DFT results

formula; symmetry; case; functional; remark; reciprocal of the direction-averaged inverse hole effective mass [m_e]
CSe2; P42/mnm; at 4 GPa; SOGGA; doubtful; 0.501
MgCaO2; #59; -; optB88-vdW; -; 0.917
CoSb2-type IrN2; -; -; MS1; -; 0.400
C4H4GaI3N2; #2; under biaxial strain of +1.6% in the (001) plane; LDA; doubtful; 2.295
Zn2Mg2S3Te; #160; -; r2SCAN; -; 0.430
ZnCdGe2P2As2; C2; -; r2SCAN; -; 0.180
GaAsO4; #14; -; rSCAN; -; 1.378
tetragonal tungsten bronze Nb5LaK2O15; #127; under biaxial strain of -2.4% in the (001) plane; BEEF-vdW; doubtful; 2.479